Task: estimate the DFT (LDA) result for β-Nb2C in P-31m (under uniaxial strain of -1% in the [11-20] direction).
Answer: density of states within about 0.2 eV of the Fermi level 0.452 states/eV per atom